crystal  space group  functional  result  observed
hexagonal YTaB<sub>4</sub>  P6/mmm  a learned potential, quasi-harmonic to first order, on a structure that the potential relaxed and DFT didn't  MLIP-predicted CLTE at room temperature, averaged over the three axes 5.5 ppm/°C; mean linear thermal expansion coefficient from 300 to 1000 K predicted by a machine-learning potential 7.2 ppm/°C; MLIP-predicted mode-averaged Gruneisen parameter at room temperature 1.41; (∂P/∂T)_V at room temperature from a machine-learned interatomic potential 3.75 MPa/K; α<sub>a</sub>(300 K) from a machine-learned interatomic potential 4.6 ppm/°C; linear thermal expansion coefficient along the b axis at room temperature from a machine-learned potential 4.6 ppm/°C  -
β-Sr<sub>2</sub>SiO<sub>4</sub>  -  a learned potential, quasi-harmonic to first order, on a structure that the potential relaxed and DFT didn't  MLIP-predicted CLTE at room temperature, averaged over the three axes 10.0 ppm/°C; mean linear thermal expansion coefficient from 300 to 1000 K predicted by a machine-learning potential 11.2 ppm/°C; MLIP-predicted mode-averaged Gruneisen parameter at room temperature 1.24; (∂P/∂T)_V at room temperature from a machine-learned interatomic potential 2.77 MPa/K  -
orthorhombic TiIrGe  Pnma  a learned potential, quasi-harmonic to first order, on a structure that the potential relaxed and DFT didn't  MLIP-predicted CLTE at room temperature, averaged over the three axes 7.8 ppm/°C; mean linear thermal expansion coefficient from 300 to 1000 K predicted by a machine-learning potential 8.2 ppm/°C; MLIP-predicted mode-averaged Gruneisen parameter at room temperature 1.83; (∂P/∂T)_V at room temperature from a machine-learned interatomic potential 4.66 MPa/K; α<sub>a</sub>(300 K) from a machine-learned interatomic potential 4.9 ppm/°C; linear thermal expansion coefficient along the b axis at room temperature from a machine-learned potential 6.4 ppm/°C  -
C40 VSi2  P6422  a learned potential, quasi-harmonic to first order, on a structure that the potential relaxed and DFT didn't  MLIP-predicted CLTE at room temperature, averaged over the three axes 8.3 ppm/°C; mean linear thermal expansion coefficient from 300 to 1000 K predicted by a machine-learning potential 9.4 ppm/°C; MLIP-predicted mode-averaged Gruneisen parameter at room temperature 1.57; (∂P/∂T)_V at room temperature from a machine-learned interatomic potential 4.29 MPa/K; α<sub>a</sub>(300 K) from a machine-learned interatomic potential 8.9 ppm/°C; linear thermal expansion coefficient along the b axis at room temperature from a machine-learned potential 8.9 ppm/°C  linear thermal expansion coefficient 11.2 10⁻⁶/K (C40), linear thermal expansion coefficient 11 10⁻⁶/K (hexagonal)